Crystal & Space group & System & Theory & Remark & Result \\
\hline
α-cristobalite SiO2(101) with 4.9 single silanols per nm² & - & C atom (in C4H10GaO3; bonded to 2 H, C and Ga; one of 2 alike) of the adsorbed product of the step O-GaEt2* + O3 → O-GaEt(CH2CH2-OOOH)* (earlier: GaEt3 binds at O-H and loses Et as C2H6), coverage 0.61 per nm² & PBEsol ΔSCF on r2SCAN+rVV10 geometries & its lab check passed, but had no case like this; the product may have lower forms & C 1s binding energy (referenced to the vacuum level of the adsorbate-free surface, calibrated to one measured line) 289.47 eV \\
AlTi2N & P63/mmc & vacancy-mediated Cd diffusion, replacing aluminum, with an aluminum-site vacancy as its partner & PBEsol on r2SCAN geometries & not checked against measurements & vacancy–solute binding energy, positive for attraction 0.04 eV \\
the aqueous cleavage of the In-O bond of In(OH)2(H2O)-OGa(OH)2(H2O) (a cluster model of an oxide of In, Ga, Zn or Sn, such as IGZO or ITO) by HF2⁻ & - & 3 further explicit waters, etchant at 1 mol/L, a path on which the metal first binds the new group & ωB97M-V/SMD//B3LYP-D4 & this method missed its lab check; includes the metal's uptake of water; the metal may hold too few waters; forms with a further bridge, which can be much lower, were left out & ΔE_elec of the product complex vs. separated reactants -142.9 kJ mol⁻¹ \\
substitutional Mo on the Cu sublattice at the (211) twin boundary in θ-CuAl2 & - & 1 solute atom per 0.74 nm² & DFT (PBEsol) & not checked against measurements; may depend strongly on the coverage & free-surface minus interface segregation energy per solute atom (Rice-Wang, negative = embrittling), with the solute at its as-cleaved surface site 0.20 eV \\
short-circuited bottom SrRuO3(001) (SrO-terminated) / tetragonal P4mm PbTiO3(001) / top SrVO3(001) (SrO-terminated) capacitor & - & 17 cation planes thick, ending in TiO2, cubic perovskite SrRuO3 and cubic perovskite SrVO3 strained to fit the film, abrupt single-domain model, polarized away from the top interface & PBEsol on r2SCAN+rVV10 geometries & not checked against measurements; carriers spilled into the film in r2SCAN+rVV10, so barriers and fields reflect a pinned band edge, not the interface & out-of-plane electric field E_film (negative if opposed to the polarization P) -3.3 MV/cm \\
clean (111) surface of aluminum & - & band of the antisymmetric Al-N stretch of N bonded to two Al and two C (mixed with the skeletal bend at N bonded to two Al and two C; one mode per cell) at the reacting site before the step SiMe3* → SiMe2* + Me* (earlier: SiMe3(NMe2) dissociates at its bond to NMe2), cell area 1.1 nm² & DFT (PBEsol) & - & average length of the bonds undergoing the stretching vibration 2.047 Å \\
clean (111) surface of copper & - & surface Cu atom (bonded to 9 Cu, and to Cl of the adsorbate; 0.1 Å above the adsorbate-free surface's top heavy atom) beside intact adsorbed CH3Cl, surface concentration Γ = 1.14 nm⁻² & r2SCAN ΔSCF on r2SCAN+rVV10 geometries & - & binding energy of the Cu 2p3/2 photoemission line (zero at the Fermi level, calibrated using one measured line) 932.57 eV; Cu 2p3/2 core-level shift with respect to the substrate line -0.23 eV; Cu 2p3/2 core-level shift excluding final-state screening, relative to the same line of the substrate -0.28 eV; final-state term of ΔE_B(Cu 2p3/2) relative to the substrate peak 0.05 eV \\
Te on Si's site near the interface of pseudomorphic Si0.75Ge0.25 on Si(001) & - & 2.1 Å into the Si0.75Ge0.25 from interface 1, at a site bonded to 4 Si & hybrid DFT (HSE06) & one site in one model; includes a wider rearrangement of the stack; this method missed its lab check & effective Hubbard correlation energy U of the defect at charge +1 0.23 eV \\
amorphous oxide of In and Ga in the atomic ratio 1:2 & - & O atom (bonded to 3 In; 2.54 Å from the defect) at interstitial H (charge -1; as H on metal; nearest metals Ga at 1.8 Å, In at 2.1 Å, In at 2.4 Å, In at 3.3 Å and Ga at 3.5 Å) & HSE06 on r2SCAN geometries & such values missed their lab check; a learned potential made the glass; usually not the lowest form at this charge; includes a lasting rearrangement of the glass & NQCC C_Q for ¹⁷O 5.74 MHz \\
Zn_Si defect 2.6 Å beneath the Si/Ti-terminated (0001) surface of Ti5Si3 & - & - & RPBE on rescaled rev-vdW-DF2 geometries & the same calculation in rev-vdW-DF2 missed its lab check on pure metals & substitution energy of Zn for Si relative to bulk Zn and bulk Si 1.68 eV; segregation energy E_seg with respect to the same type of site at a depth of 5.1 Å (negative if this site is favoured) -0.10 eV \\
β-Si3N4(0001) with surface densities of 6.0 nm⁻² for NH2 and 6.0 nm⁻² for NH & - & band of the symmetric N-C stretch of CH3 bonded to N (2 modes per cell) at the reacting site before the step N-Hf(NH2)(NMe2)2* + NH3 → N-Hf(NH2)2(NMe2)* + HNMe2 (earlier: Hf(NMe2)4 binds at N-H and loses NMe2 as HNMe2, then NH3 replaces the grafted group's NMe2 with NH2, releasing HNMe2), cell area 1.5 nm² & r2SCAN+rVV10 & - & average length of the bonds undergoing the stretching vibration 1.446 Å; longitudinal Cartesian force constant between the bonded atoms 20.3 eV/Å²; participation of the named motion in the band 68 % \\
clean (0001) surface of cobalt & - & band of the symmetric Co-O stretch of O bonded to three Co (one mode per cell) at the reacting site after the step MoO2Cl2 → MoOCl2* + O*, cell area 0.8 nm² & DFT (PBEsol) & such values missed their lab check in r2SCAN+rVV10; the product may have lower forms & harmonic vibrational wavenumber ν̃ 553 cm⁻¹ \\
elementary step CH3CH2CH2CH* → CH3CH2CH2C* + H* on the Al/Cu-terminated η2-CuAl(001) surface, with cell axes ordered b < c < a & - & - & r2SCAN+rVV10//rev-vdW-DF2 & not checked against measurements & surface reaction energy ΔE, each adsorbate in its own cell 0.43 eV \\
wurtzite ZnO doped with Li on 4.17% of cation sites and charge-compensated by vacancies on 2.08% of the O sites & - & fully relaxed, one Zn46Li2O47 SQS, uniform switching through the layered hexagonal (P6_3/mmc) structure & DFT (r2SCAN) & the same calculation in r2SCAN+rVV10 missed its lab check; real films switch at far lower fields & E_c (intrinsic, max. path slope, forward) 17.7 MV/cm; backward intrinsic coercive field (maximum-slope estimate from the switching path) 17.3 MV/cm \\
amorphous Al2SiO5 network & - & reaction Al-O + NH3 → Al-NH2 + H-O of one molecule with one Al-O bond, single reaction site chosen for low E_TS and low E_product, 1.72 Å bond, first shell of attacked Al: 4 O, of leaving O: 2 Al, θ(Al–O–Al) = 169° & transition-state theory on r2SCAN+rVV10 & not checked against measurements; a learned potential made the glass; other bonds change too; may be several orders of magnitude too high; the search is unsure in glasses with a metal; includes the molecule's move from another atom, where it may react more easily; the attacked bond doesn't fully break; no tunnelling or back reaction & log10 of the rate constant in s⁻¹ from the pre-reaction complex at 25 °C -9.9 \\
GaAs(110), with one OH on each top Ga and one H on each top As & - & etch step *Ga + *AsH2 + HBr(g) → *Ga-Br + AsH3(g) (HBr turning AsH2 into AsH3; once the site has reacted with 1 HBr), 1.35 nm² cell & r2SCAN+rVV10 & the surface is metastable, as it has a lower form & zero-point energy correction to the reaction energy, from separated reactants to separated products 0.01 eV \\